## amorphous InGaZnO4, O atom (bonded to 2 In and 1 Ga; 2.82 Å from the defect) at an O vacancy holding one H (charge +1; as H on metal; the missing O was bonded to 1 In, 1 Ga and 1 Zn; nearest metals Ga at 1.8 Å, Zn at 2.1 Å, In at 2.4 Å, Zn at 3.0 Å and Ga at 3.5 Å)
LAK on r2SCAN geometries results
remark: such values missed their lab check; a learned potential made the glass; includes a lasting rearrangement of the glass
NQCC C_Q for ¹⁷O: 4.37 MHz